Relaxed structures from a DFT study of the reaction N2O* → N2* + O* on Mo(110) precovered with 8.9 Cl per nm²

They can include metastable forms and reference structures, such as a clean host or a free molecule. Learned potentials proposed many of the starting structures, and made any amorphous part.

A slab (Cl10Mo64), relaxed in rev-vdW-DF2 with the first 32 atoms held:
74
Lattice="10.9074 0 0 -3.6358 10.2836 0 0 0 22.5" pbc="T T F"
Mo 0 0 6
Mo 2.727 0 6
Mo 5.454 0 6
Mo 8.181 0 6
Mo -0.909 2.571 6
Mo 1.818 2.571 6
Mo 4.545 2.571 6
Mo 7.272 2.571 6
Mo -1.818 5.142 6
Mo 0.909 5.142 6
Mo 3.636 5.142 6
Mo 6.363 5.142 6
Mo -2.727 7.713 6
Mo 0 7.713 6
Mo 2.727 7.713 6
Mo 5.454 7.713 6
Mo 0.909 1.285 8.226
Mo 3.636 1.285 8.226
Mo 6.363 1.285 8.226
Mo 9.089 1.285 8.226
Mo 0 3.856 8.226
Mo 2.727 3.856 8.226
Mo 5.454 3.856 8.226
Mo 8.181 3.856 8.226
Mo -0.909 6.427 8.226
Mo 1.818 6.427 8.226
Mo 4.545 6.427 8.226
Mo 7.272 6.427 8.226
Mo -1.818 8.998 8.226
Mo 0.909 8.998 8.226
Mo 3.636 8.998 8.226
Mo 6.363 8.998 8.226
Mo 5.445 0.006 10.429
Mo 9.99 2.559 10.41
Mo 0.916 5.155 10.409
Mo 2.745 7.725 10.411
Mo 5.445 7.719 10.406
Mo 4.537 10.262 10.411
Mo 1.819 2.57 10.465
Mo 4.535 2.581 10.548
Mo 7.274 2.576 10.46
Mo -1.804 5.132 10.487
Mo 3.644 5.14 10.463
Mo 6.382 5.123 10.516
Mo -2.703 7.7 10.516
Mo -0.004 7.708 10.461
Mo -3.633 10.277 10.466
Mo 2.71 0.007 10.55
Mo 9.069 1.307 12.479
Mo 0.015 3.853 12.526
Mo 1.791 6.436 12.483
Mo 3.597 9.024 12.532
Mo 5.459 3.882 12.639
Mo 7.206 6.474 12.578
Mo -1.844 8.985 12.638
Mo 6.43 1.225 12.66
Mo 3.642 1.281 12.663
Mo 2.704 3.86 12.735
Mo 4.601 6.462 12.689
Mo 6.347 8.929 12.689
Mo 0.989 8.953 12.66
Mo 0.887 1.317 12.751
Mo 8.272 3.855 12.839
Mo -0.878 6.351 12.846
Cl 9.837 2.55 14.539
Cl 0.851 5.311 14.542
Cl 5.025 0.305 14.578
Cl 6.681 2.912 14.575
Cl 4.22 4.897 14.593
Cl 8.297 5.701 14.644
Cl -0.521 8.166 14.577
Cl 4.654 8.275 14.602
Cl -3.212 9.813 14.593
Cl 2.382 2.173 14.655
